Computed values

| crystal | space group | method | result |
|---|---|---|---|
| PuNiAgO₆ | P3̄1c | r²SCAN+U | avg. Bader charge (Ag) 1.27 e; avg. Bader charge (Ni) 1.39 e; avg. Bader charge (Pu) 2.73 e; avg. Bader charge (O) -0.90 e |
| lead monosulfide | P2₁/m | r²SCAN+rVV10 | avg. Bader charge (Pb) 0.98 e; avg. Bader charge (S) -0.98 e |
| Al₂Ag₄Mg₃ | C2/m | r2SCAN meta-GGA | avg. Bader charge (Mg) 1.57 e; avg. Bader charge (Ag) -1.49 e; avg. Bader charge (Al) 0.63 e |
| Ga₃PdZr₂ | P6₃/mmc | r2SCAN meta-GGA | avg. Bader charge (Zr) 1.20 e; avg. Bader charge (Pd) -1.15 e; avg. Bader charge (Ga) -0.42 e |
| ScZrCo | Cmc21 | r2SCAN meta-GGA | avg. Bader charge (Sc) 1.34 e; avg. Bader charge (Zr) 0.68 e; avg. Bader charge (Co) -2.02 e |
| orthorhombic BiSbSe3 | Pnma | r²SCAN+rVV10 | avg. Bader charge (Bi) 1.13 e; avg. Bader charge (Sb) 1.01 e; avg. Bader charge (Se) -0.71 e |
| GaZn₄Sr₂Si₃ | P4̄m2 | r2SCAN meta-GGA | avg. Bader charge (Sr) 1.37 e; avg. Bader charge (Zn) -0.05 e; avg. Bader charge (Ga) -0.21 e; avg. Bader charge (Si) -0.78 e |
| AgNiLa₂ | P4/mmm | r2SCAN meta-GGA | avg. Bader charge (La) 1.21 e; avg. Bader charge (Ni) -1.34 e; avg. Bader charge (Ag) -1.09 e |